Calculations on a gallium-for-lead substitution in CsKCdPb (space group Ama2) (1 out of 8) with HISS yield a total magnetic moment per cell of 1 Bohr magnetons and a maximum local spin moment of 0.165 Bohr magnetons. With PBEsol, we obtain for the (100) facet of PrAu2Si2 (space group I4/mmm) (thickness t = 8.5 Å) a maximum local spin moment of 2.255 Bohr magnetons. Calculations on ordered Cs0.5Rb0.5ICl6 (space group R-3m) with HSE06 yield a median ħω of optical transitions of 5.749 eV and an energy of mixing ΔE_mix (reference states: CsICl6 and RbICl6, both in space group R-3m) of 0.042 meV/atom. With HSE06, we obtain for the (001) facet of Sn2HgBi2 (space group P-1) (thickness t = 17.2 Å) a vacuum work function of 4.13 eV. With LDA, we obtain for NaBa3BiO6 (space group R-3c) a calculated largest eigenvalue gap in the neighborhood of the Fermi level of 1.985 eV and a calculated gap between the highest occupied and lowest unoccupied levels of 1.985 eV. With r2SCAN+rVV10, we obtain for Mg substituting for Ta (site 2 of 2) in TaSe3 (space group P21/m) (1 in 8) a substitution energy E_sub of 1.77 eV. With PBEsol, we obtain for the (100) facet of Zr3Se2 (space group I4/mmm) (thickness t = 7.3 Å) a vacuum work function of 3.79 eV. With r2SCAN, we obtain for neutral interstitial silver in Mg4La5Ag (space group P4/mmm) (pure-element reservoirs, 40-atom supercell) a ΔE_f of 0.68 eV. Calculations on K2SiP2 (space group Ibam) with PBEsol+D3(BJ) yield an average volume per atom of 25.1 Å^3/atom. Calculations on neutral antisite vanadium on the phosphorus sublattice in VP2O7 (space group P1) (pure-element reservoirs, 40-atom supercell) with r2SCAN+D3(BJ)-ATM (remark: doubtful: it includes the strain energy of another functional's geometry) yield a ΔE_f of -0.42 eV. Calculations on a 2D form of RhBr3 (space group C2/m) (4-layer slab) with HSE06+D3 yield a calculated min. direct gap of 2.715 eV. Calculations on BaLaTe2 (space group R3m) with r2SCAN yield a D(E) averaged from about 0.4 eV below to about 0.4 eV above E_F of 0.571 states/eV per atom.